Calculated properties

HSE06 gives HgRhNiIn (space group F-43m, no. 216) (on the lattice of MgRhNiIn) a net magnetization of 0.12 μB per atom.
PBEsol gives Y2RuFeZn (space group Imm2, no. 44) a net magnetization of 0.30 μB per atom.
PBEsol predicts that TiV2MoSe6 (space group R3) (remark: doubtful) has a net magnetization of 0.21 μB per atom.
LDA+SOC gives VPt (space group Pm-3m, no. 221) a net magnetization of 0.81 μB per atom.
MN15-L predicts that FeAgNi (space group I4mm, no. 107) has a net magnetization of 1.27 μB per atom.
WC predicts that CrHfAs2 (space group P-3m1, no. 164) has a net magnetization of 0.00 μB per atom.
HSE12 predicts that Ni3In (space group Pm-3m, no. 221) (+2.4% uniaxial strain along [001]) has a net magnetization of 0.37 μB per atom.
Experimentally, unstrained Ni (Fm-3m) has a saturation moment per atom of 0.604 μB (extrapolated to 0 K). r²SCAN+rVV10 predicts that hcp Ni (space group P63/mmc) (+3% shear strain between [1-100] and [11-20]) has a net magnetization of 0.68 μB per atom.
HSE06 gives CrMoAu10 (space group C2/m, no. 12) a net magnetization of 0.67 μB per atom.
r²SCAN-L gives MoNiSn (space group P6_3/mmc, no. 194) (on the lattice of NbNiSn) a net magnetization of 0.42 μB per atom.
PBEsol predicts that TiFe3CoAu (space group R3m, no. 160) (remark: doubtful) has a net magnetization of 1.05 μB per atom.
r2SCAN predicts that K3Co2BiO6 (space group C2/m, no. 12) (remark: not the ground state) has a net magnetization of 0.50 μB per atom.